First-principles data

crystal, space group, case, method, remark, result
Au5 In3, Cmcm, -, vdW-DF-C09, -, D(E) averaged from about 0.4 eV below to about 0.4 eV above E_F 0.312 states/eV per atom
As3 Ga8 P5, P3m1, "neutral V_Ga (site 2 of 8), supercell size: 48 atoms, reference: pure elements", BEEF-vdW, doubtful: it includes the strain energy of another functional's geometry, energy of formation 3.91 eV
Co2 Cu2 Ni3(100), I4mm, slab thickness = 4.9 Å, DFT (PBEsol), -, electron work function 4.83 eV
CsAgS3, C2/c, "(110) surface, 10.3 Å film", SCAN+rVV10, doubtful: a label or description may not fit the structure that was computed, ionization potential (IP) 5.03 eV
Ti4Hf3C3N4, I4mm, -, PBEsol+DMFT, -, largest lasting magnetic moment of any d shell in the paramagnetic regime 0.106 μB; max. instantaneous d moment 1.484 μB
Cl1 K1 Mo1 O5 P1(100), P4/nmm, slab thickness = 12.9 Å, HSE06 hybrid DFT, -, net magnetization 0.11 Bohr magnetons per atom
AsS2, P21, -, HSE06+D3(BJ), -, theoretical widest gap in the density of states around E_F 2.027 eV; theoretical E_LUMO − E_HOMO 2.027 eV
Sn2GeTe4, P-1, "neutral Te vacancy (5-fold site), 35-atom cell, from the pure elements", r2SCAN meta-GGA, -, energy of formation 0.83 eV